DFT results

Pb4SeTe3 in R-3m by LC-ωPBE => calculated VBM–CBM gap 4.76 eV
CuMgP in P4/nmm by TM => calculated VBM–CBM gap 0.19 eV
Br3FH2I3Sc3 in Cm by LDA => calculated VBM–CBM gap 2.19 eV
BaCa2OSb2Sr in I4mm by PBEsol => calculated VBM–CBM gap 0.53 eV
Lu2O6TiZn in R-3 by HSE06 => calculated VBM–CBM gap 4.94 eV
In3Al3PAs5 in P3m1 by WC => calculated VBM–CBM gap 0.70 eV
C15 NbCr2 in Fd-3m, -2.4% uniaxial strain along [110] by r2SCAN => calculated VBM–CBM gap 0.00 eV
AlGa2In3P6 in C2/m by HSE06 => calculated VBM–CBM gap 0.00 eV
Mo2S7SeTa2 in P3m1 by HSE06 => calculated VBM–CBM gap 0.00 eV
As5Ga4In2P in Pmm2, uniaxial strain ε = -3.6% along [001] by GLLB-SC => calculated VBM–CBM gap 0.68 eV
Al6CdW3Zn2 in Fmmm by HSE06 => calculated VBM–CBM gap 0.00 eV
AgCuFr2S4 in Amm2 by SCAN => calculated VBM–CBM gap 1.07 eV